an As dangling bond (backed by two Ga and one Al) with S in place of the As near the interface of Al2O3 on As-terminated GaAs(001), 1.0 Å into the GaAs from interface 2, the lower As-terminated (001) face of GaAs against Al2O3 by HSE06 hybrid DFT (remark: one site in one model; shallow levels aren't counted; the carrier is trapped on other atoms nearby) => most stable defect charge state with the Fermi energy at the valence-band maximum of GaAs 2 e, most stable defect charge when the Fermi energy is at the bottom of the GaAs conduction band 0.00 e
wurtzite gallium nitride, vacancy–Mn complex (V_Ga–Mn_Ga), charge -3, spin 2, about Cs symmetry, nucleus: Ga with 4 N at 1.93 to 1.96 Å, 3.27 Å from the atom with the most spin, mean of 2 alike by r²SCAN on HSE06 geometries (remark: may be spin-contaminated) => ⁶⁹Ga quadrupole coupling constant -7.17 MHz, site spin magnetisation (Voronoi-cell integration) 0.007 electrons
amorphous InGaZnO4 cooled from the melt at 270 K/ps, O atom (neighbours Ga at 1.96 Å (which has 5 O), Zn at 2.09 Å (6 O), In at 2.19 Å (6 O), In at 2.23 Å (6 O)), defect-free, melt-quenched sample 7, broadened by 1 eV, energy scale aligned to the experimental peak of ZnO by r²SCAN with half a core hole (remark: such values missed their lab check; a learned potential made the glass) => oxygen K-edge XAS onset (0.25 Mb cross-section threshold) 531.74 eV, spectral centroid Ec of the oxygen K-edge absorption in the range 528 to 548 eV 538.70 eV, O K-edge NEXAFS peak position (1st of 3) 534.1 eV, O K-edge photoabsorption peak location (no. 2 of 3) 537.7 eV, energy of the 3rd of 3 absorption maxima at the oxygen K edge 540.3 eV
Ru(acac)2(CO)2 adsorbed on Ru(10-15) precovered with 4.1 CH3 per nm², 1.69 nm² cell, acac: acetylacetonate by rev-vdW-DF2 (remark: this method missed its lab check on clean surfaces) => adsorption energy (negative values indicate binding) -2.61 eV
SiH2(OH)–GeH3 + H3O⁺(aq) (Si–Ge acid hydrolysis, SiGe cluster model), extra explicit H2O: 3, etchant: 1 mol/L, pathway: direct, no adduct by ωB97M-V/SMD//B3LYP-D4 (remark: this method missed its lab check; probably too high, as the hydronium must stay beside the bond) => relative Gibbs energy of the pre-reactive complex (25 °C, separated reactants as zero) 31.1 kJ mol⁻¹, G_rel(TS1) for Si-O formation, Si-Ge scission and H transfer (T = 25 °C, separated reactants = 0) 129.7 kJ mol⁻¹, ΔG of the intermediate vs. separated reactants (bond broken, new group bound to the center, 25 °C) 114.2 kJ mol⁻¹, Gibbs free energy change from the separated reactants to the product complex at 25 °C -49.6 kJ mol⁻¹
In-Ga-Zn oxide (amorphous, 1:3:2 metal atomic ratio), In atom (with a share of the trapped electrons; neighbours O at 2.07, 2.19 and 2.20 Å; nearest metal Ga at 2.54 Å; 2.72 Å from the defect) at interstitial H (charge -1; as a hydroxyl; nearest metals Ga at 2.4 Å, Ga at 2.7 Å, Ga at 2.7 Å, In at 2.7 Å and In at 2.8 Å) by HSE06 ΔSCF on r²SCAN geometries (remark: not checked against measurements; a learned potential made the glass; metals trap two of the electrons, and in HSE06 such forms are almost never as stable as charge +1; without the cell's charged background, about 0.2 eV higher per unit of positive charge) => In 3d XPS binding energy shift vs. the mean over In atoms in the defect-free film -0.16 eV
alpha-Ti (P63/mmc), Cr migration by the vacancy mechanism, path: the lowest for long-range travel within one plane, on Ti's site, paired with a vacancy of Ti by DFT (PBEsol) (remark: a rival form or path lies close; this method missed its lab check) => lowest principal component of the activation elastic dipole tensor, transition state minus the orientation average of the ground state (positive if the crystal expands) -2.4 eV, intermediate principal value of the saddle-point elastic dipole tensor relative to the orientation-averaged ground state (positive = expansive) 0.8 eV, largest principal value of the saddle-point elastic dipole tensor relative to the orientationally averaged ground-state dipole tensor (positive for lattice expansion) 3.8 eV
alpha-alumina (R-3c), Ta at the Al position, spin-polarized, total moment 1 μB at charge state -3 and 0 μB at charge state -4, not the lowest-energy structure but a metastable one at charge state -3 by HSE06 hybrid DFT (remark: one charge is never the lowest (negative U); an unsure charge correction) => ΔQ in the one-dimensional configuration coordinate diagram (-3/-4) 1.95 amu^½ Å, largest atomic displacement between the -3 and -4 charge states 0.22 Å
copper dialuminide (I4/mcm), randomly distributed Pt_Cu substitutional defects, c = 11.9/100 per lattice site, or 36% relative to Cu sites only by DFT (PBEsol) => typical Pt–Pt nearest-neighbor distance 3.75 Å, typical separation of Pt from its nearest Cu neighbour 2.49 Å, typical separation of Pt from its nearest Al neighbour 2.57 Å, typical Cu–Cu nearest-neighbor distance 2.39 Å, typical separation of Cu from its nearest Al neighbour 2.54 Å, typical Al–Al nearest-neighbor distance 2.70 Å
the gas-phase ligand exchange ReCl5 + BH3 → ReHCl4 + BH2Cl by PBE0-D3(BJ)//ωB97X-D3(BJ) (remark: not checked against measurements; strong spin-orbit coupling is left out) => heat of reaction ΔH at 298 K -39.8 kJ mol⁻¹
hydroxylated wurtzite ZnO(0001), with 5.6 bridging OH per nm², O atom (in CH3O; bonded to C, and to 3 Zn of the surface) of the adsorbed product of the step OH* + MeOH → OMe* + H2O, coverage 0.92 per nm² by PBEsol ΔSCF on r²SCAN+rVV10 geometries (remark: not checked against measurements; the slab has an unscreened polarization field; the product may have lower forms) => O 1s core-level shift relative to O bonded to H and C in gas-phase methanol -4.70 eV
rutile SnO2(110) hydroxylated to 4.7 terminal OH and 4.7 bridging OH per nm², surface O atom (bonded to 2 Sn, and to Ga of the adsorbate; 0.7 Å below the adsorbate-free surface's top heavy atom) beside the adsorbed product of the step O-H* + GaMe3 → O-GaMe2* + CH4, coverage = 0.78/nm2 by PBEsol ΔSCF on r²SCAN+rVV10 geometries (remark: its lab check passed, but had no case like this; the product may have lower forms) => BE(O 1s) relative to E_vac of the surface prior to adsorption (single-line experimental calibration) 536.01 eV, O 1s relative binding energy (substrate line set to zero) 0.07 eV
diamond (carbon), Sn–Al complex (Sn_C–Al_C), charge +1, atom: Al with 9 C at 1.80 to 2.11 Å and 1 Sn at 2.30 Å, part of the defect by PBEsol ΔSCF on r²SCAN geometries (remark: such values missed their lab check, which had only other elements; one k-point can split like atoms by about 0.3 eV) => Al 2p core-level shift with respect to Al_C in the -1 charge state 5.20 eV
monoclinic hafnium oxide, interstitial Ni, M_tot = 1 μ_B at q = +1, M_tot = 0 μ_B at q = 0 by DD-r²SCAN (remark: a lower electronic state was found; one vibration describes it poorly; such values missed their lab check) => Huang–Rhys factor S for relaxation in charge state +1 from the geometry of charge state 0 79, effective phonon frequency ħΩ for charge state +1 in the +1/0 configuration coordinate diagram 21 meV, Huang–Rhys factor S for relaxation in charge state 0 from the geometry of charge state +1 79, effective phonon frequency ħΩ for charge state 0 in the +1/0 configuration coordinate diagram 23 meV
clean (-111) face of ZrO2 in the monoclinic phase, O atom (in C9H21O3Ti; bonded to C and Ti, and to Zr of the surface; one of 2 alike) of reacted Ti(OiPr)4 (split into C9H21O3Ti (on O and Zr) and C3H7O (on Zr)), coverage = 0.56/nm2 by HSE06 ΔSCF on r²SCAN+rVV10 geometries (remark: not checked against measurements; other products may be lower) => O 1s BE shift vs. O bound to C and Ti in TTIP vapor 0.39 eV
amorphous HfO2 on amorphous In3GaZn2O8, Zn atom (bonded to 4 O at 1.96 to 2.08 Å; 2.0 Å from the defect's centre; 0.1 Å into the amorphous In3GaZn2O8 from the interface) at an O vacancy (charge +2; 0.4 Å into the amorphous HfO2 from the interface) in a stack by HSE06 hybrid DFT (remark: one small model of the interface; includes a wider rearrangement of the stack; atoms move off their sites) => net charge on Zn from ground-state IAO population analysis 1.52 e